Relaxed structures from a DFT study of PtAl2 (Fm-3m); fluorite-type structure, in shear on (111) along [11-2]

They can include metastable forms, forms that only their symmetry keeps from distorting, and reference structures, such as a clean host or a free molecule. Many lattices were held, and may come from another functional.

The crystal (PtAl2), relaxed in r2SCAN with its shear strain held at 1.4% and its other strains free:
{"group": "C2/m", "cell": {"a": 7.192, "b": 4.177, "c": 4.197, "beta": 125.5}, "sites": [["Al", "4i", 0.2493, 0, 0.7486], ["Pt", "2a", 0, 0, 0]]}

The crystal (PtAl2), relaxed in r2SCAN with its shear strain held at 3.5% and its other strains free:
{"group": "C2/m", "cell": {"a": 7.14, "b": 4.186, "c": 4.235, "beta": 125.8}, "sites": [["Al", "4i", 0.2485, 0, 0.7463], ["Pt", "2a", 0, 0, 0]]}

The crystal (PtAl2), relaxed in r2SCAN with its shear strain held at 7% and its other strains free:
{"group": "C2/m", "cell": {"a": 7.049, "b": 4.204, "c": 4.297, "beta": 126.26}, "sites": [["Al", "4i", 0.2475, 0, 0.7425], ["Pt", "2a", 0, 0, 0]]}

The crystal (PtAl2), relaxed in r2SCAN with its shear strain held at 10.5% and its other strains free:
{"group": "C2/m", "cell": {"a": 6.952, "b": 4.226, "c": 4.357, "beta": 126.67}, "sites": [["Al", "4i", 0.2472, 0, 0.7386], ["Pt", "2a", 0, 0, 0]]}

The crystal (PtAl2), relaxed in r2SCAN with its shear strain held at 14% and its other strains free:
{"group": "C2/m", "cell": {"a": 6.829, "b": 4.247, "c": 4.415, "beta": 126.68}, "sites": [["Al", "4i", 0.2474, 0, 0.7321], ["Pt", "2a", 0, 0, 0]]}

The crystal (PtAl2), relaxed in r2SCAN with its shear strain held at 17.5% and its other strains free:
{"group": "C2/m", "cell": {"a": 6.686, "b": 4.268, "c": 4.472, "beta": 126.51}, "sites": [["Al", "4i", 0.2485, 0, 0.7243], ["Pt", "2a", 0, 0, 0]]}

The crystal (PtAl2), relaxed in r2SCAN with its shear strain held at 21% and its other strains free:
{"group": "C2/m", "cell": {"a": 6.524, "b": 4.293, "c": 4.527, "beta": 126.2}, "sites": [["Al", "4i", 0.2493, 0.5, 0.2838], ["Pt", "2a", 0, 0, 0]]}

The crystal (PtAl2), relaxed in r2SCAN with its shear strain held at 24.5% and its other strains free:
{"group": "C2/m", "cell": {"a": 6.364, "b": 4.324, "c": 4.584, "beta": 126.08}, "sites": [["Al", "4i", 0.2461, 0.5, 0.2902], ["Pt", "2a", 0, 0, 0]]}

The crystal (PtAl2), relaxed in r2SCAN with its shear strain held at 28% and its other strains free:
{"group": "C2/m", "cell": {"a": 6.203, "b": 4.355, "c": 4.643, "beta": 126.04}, "sites": [["Al", "4i", 0.2418, 0.5, 0.2971], ["Pt", "2a", 0, 0, 0]]}

The crystal (PtAl2), relaxed in r2SCAN with its shear strain held at 31.5% and its other strains free:
{"group": "C2/m", "cell": {"a": 6.077, "b": 4.387, "c": 4.707, "beta": 126.51}, "sites": [["Al", "4i", 0.2367, 0.5, 0.3035], ["Pt", "2a", 0, 0, 0]]}

The crystal (PtAl2), relaxed in r2SCAN with its shear strain held at 35% and its other strains free:
{"group": "C2/m", "cell": {"a": 5.867, "b": 4.43, "c": 4.754, "beta": 126.46}, "sites": [["Al", "4i", 0.2268, 0.5, 0.3118], ["Pt", "2a", 0, 0, 0]]}

The crystal (PtAl2), relaxed in r2SCAN with its shear strain held at 33.04% and its other strains free:
{"group": "C2/m", "cell": {"a": 6.004, "b": 4.403, "c": 4.732, "beta": 126.59}, "sites": [["Al", "4i", 0.2334, 0.5, 0.307], ["Pt", "2a", 0, 0, 0]]}

The crystal (PtAl2), relaxed in PBEsol with its shear strain held at 1.4% and its other strains free:
{"group": "C2/m", "cell": {"a": 7.188, "b": 4.175, "c": 4.195, "beta": 125.5}, "sites": [["Al", "4i", 0.2493, 0, 0.7486], ["Pt", "2a", 0, 0, 0]]}

The crystal (PtAl2), relaxed in PBEsol with its shear strain held at 3.5% and its other strains free:
{"group": "C2/m", "cell": {"a": 7.136, "b": 4.183, "c": 4.233, "beta": 125.79}, "sites": [["Al", "4i", 0.2484, 0, 0.7462], ["Pt", "2a", 0, 0, 0]]}

The crystal (PtAl2), relaxed in PBEsol with its shear strain held at 7% and its other strains free:
{"group": "C2/m", "cell": {"a": 7.043, "b": 4.201, "c": 4.294, "beta": 126.23}, "sites": [["Al", "4i", 0.2475, 0, 0.7423], ["Pt", "2a", 0, 0, 0]]}

The crystal (PtAl2), relaxed in PBEsol with its shear strain held at 10.5% and its other strains free:
{"group": "C2/m", "cell": {"a": 6.944, "b": 4.223, "c": 4.354, "beta": 126.59}, "sites": [["Al", "4i", 0.2472, 0, 0.7382], ["Pt", "2a", 0, 0, 0]]}

The crystal (PtAl2), relaxed in PBEsol with its shear strain held at 14% and its other strains free:
{"group": "C2/m", "cell": {"a": 6.815, "b": 4.244, "c": 4.411, "beta": 126.55}, "sites": [["Al", "4i", 0.2474, 0, 0.7315], ["Pt", "2a", 0, 0, 0]]}

The crystal (PtAl2), relaxed in PBEsol with its shear strain held at 17.5% and its other strains free:
{"group": "C2/m", "cell": {"a": 6.667, "b": 4.266, "c": 4.466, "beta": 126.33}, "sites": [["Al", "4i", 0.2486, 0, 0.7236], ["Pt", "2a", 0, 0, 0]]}

The crystal (PtAl2), relaxed in PBEsol with its shear strain held at 21% and its other strains free:
{"group": "C2/m", "cell": {"a": 6.481, "b": 4.292, "c": 4.517, "beta": 125.79}, "sites": [["Al", "4i", 0.2488, 0.5, 0.2851], ["Pt", "2a", 0, 0, 0]]}

The crystal (PtAl2), relaxed in PBEsol with its shear strain held at 24.5% and its other strains free:
{"group": "C2/m", "cell": {"a": 6.288, "b": 4.327, "c": 4.567, "beta": 125.37}, "sites": [["Al", "4i", 0.2447, 0.5, 0.2924], ["Pt", "2a", 0, 0, 0]]}

The crystal (PtAl2), relaxed in PBEsol with its shear strain held at 28% and its other strains free:
{"group": "C2/m", "cell": {"a": 6.09, "b": 4.362, "c": 4.617, "beta": 125.11}, "sites": [["Al", "4i", 0.2391, 0.5, 0.2998], ["Pt", "2a", 0, 0, 0]]}

The crystal (PtAl2), relaxed in PBEsol with its shear strain held at 31.5% and its other strains free:
{"group": "C2/m", "cell": {"a": 4.988, "b": 4.67, "c": 4.444, "beta": 118.58}, "sites": [["Al", "4i", 0.1783, 0.5, 0.3246], ["Pt", "2a", 0, 0, 0]]}

The crystal (PtAl2), relaxed in PBEsol with its shear strain held at 30.63% and its other strains free:
{"group": "C2/m", "cell": {"a": 5.895, "b": 4.402, "c": 4.644, "beta": 124.69}, "sites": [["Al", "4i", 0.2319, 0.5, 0.3064], ["Pt", "2a", 0, 0, 0]]}

The crystal (PtAl2), relaxed in PBEsol with its shear strain held at 29.75% and its other strains free:
{"group": "C2/m", "cell": {"a": 5.98, "b": 4.385, "c": 4.639, "beta": 124.98}, "sites": [["Al", "4i", 0.2351, 0.5, 0.3038], ["Pt", "2a", 0, 0, 0]]}

The crystal (PtAl2), relaxed in PBEsol with its shear strain held at 29.26% and its other strains free:
{"group": "C2/m", "cell": {"a": 6.016, "b": 4.378, "c": 4.634, "beta": 125.05}, "sites": [["Al", "4i", 0.2365, 0.5, 0.3026], ["Pt", "2a", 0, 0, 0]]}

The crystal (PtAl2), relaxed in RPBE with its shear strain held at 1.4% and its other strains free:
{"group": "C2/m", "cell": {"a": 7.287, "b": 4.234, "c": 4.252, "beta": 125.52}, "sites": [["Al", "4i", 0.2494, 0, 0.7488], ["Pt", "2a", 0, 0, 0]]}

The crystal (PtAl2), relaxed in RPBE with its shear strain held at 3.5% and its other strains free:
{"group": "C2/m", "cell": {"a": 7.234, "b": 4.243, "c": 4.29, "beta": 125.82}, "sites": [["Al", "4i", 0.2485, 0, 0.7464], ["Pt", "2a", 0, 0, 0]]}

The crystal (PtAl2), relaxed in RPBE with its shear strain held at 7% and its other strains free:
{"group": "C2/m", "cell": {"a": 7.141, "b": 4.262, "c": 4.353, "beta": 126.28}, "sites": [["Al", "4i", 0.2476, 0, 0.7425], ["Pt", "2a", 0, 0, 0]]}

The crystal (PtAl2), relaxed in RPBE with its shear strain held at 10.5% and its other strains free:
{"group": "C2/m", "cell": {"a": 7.044, "b": 4.284, "c": 4.414, "beta": 126.68}, "sites": [["Al", "4i", 0.2472, 0, 0.7385], ["Pt", "2a", 0, 0, 0]]}

The crystal (PtAl2), relaxed in RPBE with its shear strain held at 14% and its other strains free:
{"group": "C2/m", "cell": {"a": 6.921, "b": 4.307, "c": 4.473, "beta": 126.75}, "sites": [["Al", "4i", 0.2475, 0, 0.7324], ["Pt", "2a", 0, 0, 0]]}

The crystal (PtAl2), relaxed in RPBE with its shear strain held at 17.5% and its other strains free:
{"group": "C2/m", "cell": {"a": 6.782, "b": 4.329, "c": 4.531, "beta": 126.65}, "sites": [["Al", "4i", 0.2485, 0, 0.725], ["Pt", "2a", 0, 0, 0]]}

The crystal (PtAl2), relaxed in RPBE with its shear strain held at 21% and its other strains free:
{"group": "C2/m", "cell": {"a": 6.607, "b": 4.355, "c": 4.585, "beta": 126.21}, "sites": [["Al", "4i", 0.2492, 0.5, 0.2841], ["Pt", "2a", 0, 0, 0]]}

The crystal (PtAl2), relaxed in RPBE with its shear strain held at 24.5% and its other strains free:
{"group": "C2/m", "cell": {"a": 6.436, "b": 4.387, "c": 4.641, "beta": 126.0}, "sites": [["Al", "4i", 0.2456, 0.5, 0.291], ["Pt", "2a", 0, 0, 0]]}

The crystal (PtAl2), relaxed in RPBE with its shear strain held at 28% and its other strains free:
{"group": "C2/m", "cell": {"a": 6.264, "b": 4.417, "c": 4.698, "beta": 125.9}, "sites": [["Al", "4i", 0.2412, 0.5, 0.298], ["Pt", "2a", 0, 0, 0]]}

The crystal (PtAl2), relaxed in RPBE with its shear strain held at 33.25% and its other strains free:
{"group": "C2/m", "cell": {"a": 5.924, "b": 4.486, "c": 4.764, "beta": 125.55}, "sites": [["Al", "4i", 0.2276, 0.5, 0.3107], ["Pt", "2a", 0, 0, 0]]}

The crystal (PtAl2), relaxed in RPBE with its shear strain held at 32.37% and its other strains free:
{"group": "C2/m", "cell": {"a": 6.032, "b": 4.467, "c": 4.765, "beta": 125.95}, "sites": [["Al", "4i", 0.2321, 0.5, 0.3077], ["Pt", "2a", 0, 0, 0]]}

The crystal (PtAl2), relaxed in RPBE with its shear strain held at 31.5% and its other strains free:
{"group": "C2/m", "cell": {"a": 6.098, "b": 4.453, "c": 4.755, "beta": 126.08}, "sites": [["Al", "4i", 0.2347, 0.5, 0.3054], ["Pt", "2a", 0, 0, 0]]}
